Relaxed structures from a DFT study of C on S's site next to N on S's site in MoS2 (P63/mmc); 2H polytype, at the measured lattice

They can include metastable forms, forms that only their symmetry keeps from distorting, and reference structures, such as a clean host or a free molecule. Many lattices were held, and may come from another functional. Learned potentials proposed many of the starting structures, and made any amorphous part.

A supercell with the defect (1 C, 24 Mo, 1 N and 46 S atoms, charge -1), relaxed in r2SCAN:
72
Lattice="0 10.9777 0 9.507 -5.4889 0 -3.169 0 -12.324" pbc="T T T"
S 3.171 -1.826 -10.814
S -1.597 0.917 -10.815
S 1.567 0.922 -10.783
S 4.748 0.9 -10.814
S 6.336 3.64 -10.781
S -0.007 3.664 -10.814
S 3.167 3.654 -10.806
S -1.584 6.389 -10.814
S 1.596 6.411 -10.783
S 4.759 6.404 -10.815
S -0.004 9.143 -10.807
N 6.335 -1.833 -10.05
Mo 6.334 -3.704 -9.246
Mo 1.569 -0.923 -9.244
Mo 4.712 -0.899 -9.245
Mo -0.028 1.841 -9.24
Mo 3.167 1.837 -9.243
Mo 6.335 1.797 -9.241
Mo -1.549 4.59 -9.245
Mo 1.593 4.567 -9.244
Mo 4.738 4.567 -9.245
Mo -0.005 7.326 -9.243
Mo 3.191 7.33 -9.24
Mo -1.576 10.057 -9.245
C 6.335 -1.834 -8.481
S 3.177 -1.815 -7.674
S -1.609 0.917 -7.675
S 1.568 0.92 -7.7
S 4.745 0.889 -7.675
S 6.336 3.64 -7.705
S -0.013 3.674 -7.674
S 3.168 3.655 -7.679
S -1.58 6.378 -7.675
S 1.596 6.41 -7.7
S 4.772 6.404 -7.674
S -0.004 9.144 -7.679
S 6.34 -3.649 -4.636
S 1.586 -0.908 -4.635
S 4.759 -0.911 -4.637
S 7.919 -0.91 -4.638
S 0 1.835 -4.638
S 3.169 1.836 -4.635
S 6.34 1.834 -4.636
S 1.587 4.581 -4.636
S 4.756 4.58 -4.634
S 7.923 4.579 -4.635
S 0.003 7.323 -4.635
S 3.173 7.325 -4.636
Mo 7.925 -4.567 -3.081
Mo 3.172 -1.823 -3.082
Mo 6.341 -1.823 -3.076
Mo 1.585 0.922 -3.081
Mo 4.755 0.92 -3.082
Mo 7.925 0.918 -3.081
Mo 0.001 3.666 -3.087
Mo 3.17 3.666 -3.08
Mo 6.34 3.664 -3.081
Mo 1.588 6.409 -3.081
Mo 4.758 6.411 -3.081
Mo 0.002 9.153 -3.082
S 6.341 -3.654 -1.525
S 1.585 -0.91 -1.528
S 4.754 -0.908 -1.526
S 7.93 -0.911 -1.524
S 0.001 1.84 -1.526
S 3.169 1.835 -1.527
S 6.339 1.833 -1.528
S 1.582 4.578 -1.526
S 4.755 4.58 -1.527
S 7.924 4.579 -1.527
S 0.002 7.322 -1.527
S 3.172 7.324 -1.528

A supercell with the defect (1 C, 24 Mo, 1 N and 46 S atoms, charge -1), relaxed in HSE06:
72
Lattice="0 10.9777 0 9.507 -5.4889 0 -3.169 0 -12.324" pbc="T T T"
S 3.165 -1.827 -10.8
S -1.597 0.91 -10.801
S 1.564 0.921 -10.766
S 4.743 0.901 -10.799
S 6.334 3.634 -10.764
S -0.004 3.663 -10.799
S 3.166 3.652 -10.791
S -1.582 6.39 -10.799
S 1.598 6.41 -10.767
S 4.757 6.398 -10.801
S -0.005 9.142 -10.791
N 6.334 -1.835 -10.033
Mo 6.333 -3.706 -9.249
Mo 1.566 -0.924 -9.245
Mo 4.71 -0.901 -9.248
Mo -0.032 1.841 -9.241
Mo 3.164 1.835 -9.244
Mo 6.334 1.791 -9.242
Mo -1.549 4.589 -9.248
Mo 1.594 4.566 -9.244
Mo 4.737 4.563 -9.246
Mo -0.004 7.325 -9.244
Mo 3.192 7.329 -9.241
Mo -1.577 10.053 -9.246
C 6.334 -1.836 -8.504
S 3.174 -1.814 -7.692
S -1.612 0.912 -7.692
S 1.564 0.92 -7.718
S 4.74 0.887 -7.692
S 6.335 3.635 -7.722
S -0.013 3.674 -7.692
S 3.167 3.653 -7.696
S -1.578 6.376 -7.692
S 1.597 6.409 -7.717
S 4.772 6.399 -7.692
S -0.005 9.143 -7.696
S 6.342 -3.647 -4.618
S 1.587 -0.906 -4.618
S 4.76 -0.909 -4.619
S 7.921 -0.908 -4.62
S 0.001 1.837 -4.62
S 3.17 1.838 -4.617
S 6.341 1.836 -4.618
S 1.588 4.583 -4.619
S 4.757 4.582 -4.617
S 7.925 4.581 -4.617
S 0.004 7.325 -4.617
S 3.174 7.327 -4.619
Mo 7.926 -4.565 -3.08
Mo 3.173 -1.821 -3.081
Mo 6.342 -1.821 -3.076
Mo 1.586 0.924 -3.079
Mo 4.756 0.922 -3.081
Mo 7.926 0.921 -3.08
Mo 0.003 3.668 -3.084
Mo 3.172 3.668 -3.079
Mo 6.341 3.666 -3.08
Mo 1.589 6.411 -3.08
Mo 4.759 6.412 -3.08
Mo 0.003 9.155 -3.08
S 6.342 -3.652 -1.54
S 1.587 -0.908 -1.543
S 4.755 -0.906 -1.541
S 7.93 -0.908 -1.54
S 0.002 1.842 -1.541
S 3.17 1.838 -1.542
S 6.34 1.836 -1.543
S 1.584 4.58 -1.541
S 4.757 4.582 -1.542
S 7.925 4.581 -1.543
S 0.003 7.325 -1.542
S 3.173 7.326 -1.543

A supercell with the defect (1 C, 24 Mo, 1 N and 46 S atoms, charge -1), relaxed in PBEsol:
72
Lattice="0 10.9777 0 9.507 -5.4889 0 -3.169 0 -12.324" pbc="T T T"
S 3.16 -1.832 -10.811
S -1.596 0.904 -10.811
S 1.564 0.916 -10.778
S 4.741 0.9 -10.81
S 3.164 3.648 -10.804
S 6.333 3.632 -10.776
S -0.002 3.657 -10.81
S -1.582 6.389 -10.81
S 1.594 6.405 -10.778
S 4.753 6.391 -10.812
S -0.006 9.137 -10.805
N 6.333 -1.84 -10.033
Mo 6.331 -3.719 -9.247
Mo 1.563 -0.93 -9.243
Mo 4.702 -0.902 -9.246
Mo -0.031 1.834 -9.239
Mo 3.164 1.833 -9.242
Mo 6.332 1.79 -9.24
Mo -1.545 4.587 -9.246
Mo 1.593 4.56 -9.243
Mo 4.733 4.559 -9.244
Mo -0.007 7.322 -9.242
Mo 3.188 7.323 -9.239
Mo -1.576 10.049 -9.244
C 6.333 -1.841 -8.485
S 3.169 -1.82 -7.678
S -1.61 0.906 -7.678
S 1.566 0.914 -7.703
S 4.739 0.886 -7.678
S 3.165 3.649 -7.68
S 6.333 3.633 -7.709
S -0.01 3.668 -7.677
S -1.579 6.376 -7.678
S 1.593 6.403 -7.703
S 4.767 6.393 -7.678
S -0.007 9.138 -7.68
S 6.342 -3.644 -4.631
S 1.588 -0.902 -4.633
S 4.76 -0.903 -4.632
S 7.923 -0.903 -4.634
S 0.002 1.842 -4.636
S 3.172 1.842 -4.633
S 6.342 1.84 -4.633
S 1.59 4.588 -4.635
S 4.759 4.587 -4.632
S 7.926 4.586 -4.632
S 0.005 7.33 -4.633
S 3.177 7.333 -4.634
Mo 7.927 -4.561 -3.082
Mo 3.175 -1.816 -3.081
Mo 6.343 -1.817 -3.077
Mo 1.588 0.928 -3.083
Mo 4.757 0.927 -3.082
Mo 7.928 0.926 -3.082
Mo 0.005 3.672 -3.087
Mo 3.174 3.672 -3.082
Mo 6.343 3.67 -3.081
Mo 1.591 6.416 -3.083
Mo 4.761 6.417 -3.081
Mo 0.005 9.159 -3.082
S 6.345 -3.648 -1.527
S 1.587 -0.903 -1.532
S 4.756 -0.901 -1.529
S 7.931 -0.903 -1.53
S 0.004 1.845 -1.532
S 3.171 1.843 -1.53
S 6.342 1.841 -1.531
S 1.587 4.586 -1.533
S 4.758 4.586 -1.53
S 7.927 4.585 -1.531
S 0.005 7.329 -1.531
S 3.174 7.33 -1.531

A supercell with the defect (1 C, 24 Mo, 1 N and 46 S atoms, charge -1), relaxed in RPBE:
72
Lattice="0 10.9777 0 9.507 -5.4889 0 -3.169 0 -12.324" pbc="T T T"
S 3.166 -1.831 -10.828
S -1.596 0.909 -10.828
S 1.567 0.916 -10.795
S 4.745 0.898 -10.827
S 3.166 3.649 -10.819
S 6.334 3.636 -10.792
S -0.005 3.658 -10.827
S -1.583 6.387 -10.827
S 1.594 6.405 -10.795
S 4.756 6.396 -10.829
S -0.005 9.138 -10.819
N 6.334 -1.839 -10.067
Mo 6.332 -3.713 -9.247
Mo 1.567 -0.93 -9.243
Mo 4.708 -0.903 -9.246
Mo -0.028 1.835 -9.24
Mo 3.167 1.832 -9.242
Mo 6.333 1.793 -9.241
Mo -1.548 4.586 -9.246
Mo 1.592 4.56 -9.243
Mo 4.735 4.562 -9.244
Mo -0.007 7.321 -9.242
Mo 3.188 7.324 -9.24
Mo -1.575 10.052 -9.244
C 6.334 -1.84 -8.471
S 3.175 -1.821 -7.661
S -1.609 0.912 -7.662
S 1.568 0.915 -7.687
S 4.744 0.885 -7.662
S 3.166 3.65 -7.665
S 6.335 3.636 -7.692
S -0.014 3.668 -7.661
S -1.582 6.374 -7.662
S 1.593 6.404 -7.687
S 4.769 6.399 -7.662
S -0.005 9.139 -7.665
S 6.342 -3.643 -4.651
S 4.761 -0.906 -4.652
S 7.921 -0.906 -4.652
S 1.587 -0.902 -4.648
S 0.001 1.841 -4.65
S 3.17 1.841 -4.647
S 6.341 1.839 -4.649
S 1.588 4.586 -4.648
S 4.756 4.585 -4.647
S 7.925 4.585 -4.647
S 0.004 7.328 -4.647
S 3.174 7.33 -4.649
Mo 7.926 -4.561 -3.081
Mo 3.174 -1.818 -3.083
Mo 6.343 -1.818 -3.077
Mo 1.585 0.928 -3.08
Mo 4.756 0.925 -3.083
Mo 7.926 0.923 -3.081
Mo 0.002 3.671 -3.085
Mo 3.171 3.671 -3.079
Mo 6.341 3.669 -3.081
Mo 1.589 6.414 -3.08
Mo 4.76 6.416 -3.082
Mo 0.003 9.158 -3.081
S 6.343 -3.648 -1.512
S 1.587 -0.905 -1.515
S 4.755 -0.903 -1.514
S 7.93 -0.906 -1.51
S 0.002 1.846 -1.511
S 3.171 1.84 -1.513
S 6.34 1.839 -1.515
S 1.583 4.583 -1.511
S 4.757 4.586 -1.514
S 7.925 4.584 -1.515
S 0.003 7.327 -1.514
S 3.174 7.33 -1.516
